DFT results

monoclinic GeSe in Cm, no. 8, neutral Cu interstitial (Cu_i), in the germanium-rich limit, using a cell of 30 atoms
functional: PBEsol
formation energy: 0.70 eV

tetragonal MoPd4 in I4/m, no. 87, neutral H interstitial (H_i), in the palladium-rich limit, using a cell of 30 atoms
functional: HSE06
remark: doubtful: it includes the strain energy of another functional's geometry
formation energy: -0.04 eV

GaAl5Sb6 in R3, neutral Sb-on-Al antisite (site 2 of 3), 48-atom cell, from the pure elements
functional: HSE06
remark: doubtful: it includes the strain energy of another functional's geometry
formation energy: 1.97 eV

tetragonal YRhBC in P4/nmm, no. 129, neutral antisite C on the B sublattice (C_B), 32-atom simulation cell, with respect to the elemental phases
functional: PBEsol
formation energy: 0.77 eV

cubic TiCo4Cu in F-43m, no. 216, neutral antisite Co on the Ti sublattice (Co_Ti), 24-atom simulation cell, with respect to the elemental phases
functional: r2SCAN+rVV10
remark: doubtful
formation energy: 1.89 eV

Pd8InAl2 in P-1, neutral Pd vacancy (next to 3 Al, 1 In and 9 Pd), 33-atom cell, from the pure elements
functional: PET-MAD-S 1.6 (machine-learned potential)
formation energy: 1.49 eV

AgAl7 in P4/mmm, neutral Al interstitial, 32-atom cell, Al-rich
functional: r2SCAN-L
remark: doubtful: it includes the strain energy of another functional's geometry
formation energy: 2.43 eV

tetragonal Nb2CuSn in P4/mmm, no. 123, neutral vacant Nb site (Va_Nb), 32-atom simulation cell, with respect to the elemental phases
functional: optPBE-vdW
remark: doubtful: it includes the strain energy of another functional's geometry
formation energy: 1.00 eV

hexagonal Zr3InN2 in P6_3/mmc, no. 194, neutral antisite Zr on the In sublattice (Zr_In), 36-atom simulation cell, with respect to the elemental phases
functional: SG4
remark: doubtful: it includes the strain energy of another functional's geometry
formation energy: 0.81 eV

rhombohedral Y8C3Se4O in R-3m, no. 166, neutral Se self-interstitial (Se_i), 32-atom simulation cell, with respect to the elemental phases
functional: HSE06
remark: doubtful: it includes the strain energy of another functional's geometry
formation energy: 0.05 eV

Sc3AsS2 in Immm, neutral As interstitial, 30-atom cell, from the pure elements
functional: r2SCAN
formation energy: 3.92 eV

Mg2CdZnO4 in Pm, neutral Mg vacancy (site 1 of 4), 32-atom cell, from the pure elements
functional: WC
remark: doubtful: it includes the strain energy of another functional's geometry
formation energy: 8.42 eV

hexagonal CrNi3 in P6_3/mmc, no. 194, neutral antisite Ni on the Cr sublattice (Ni_Cr), in the nickel-rich limit, using a cell of 24 atoms
functional: SevenNet-0 (machine-learned potential)
formation energy: -0.27 eV

trigonal TaW2N3 in P3m1, no. 156, neutral vacant N site (Va_N) (site 4 of 6), 48-atom simulation cell, with respect to the elemental phases
functional: r2SCAN
formation energy: 1.65 eV

tetragonal ordered Cd0.2Hg0.8Te in I-4, no. 82, neutral antisite Cd on the Te sublattice (Cd_Te) (next to 4 Hg), 30-atom simulation cell, with respect to the elemental phases
functional: HSE06
remark: doubtful: it includes the strain energy of another functional's geometry
formation energy: 2.63 eV

Rh2CuAl in P4/mmm, neutral Cu-on-Al antisite, 32-atom cell, from the pure elements
functional: BEEF-vdW
remark: doubtful: it includes the strain energy of another functional's geometry
formation energy: 2.54 eV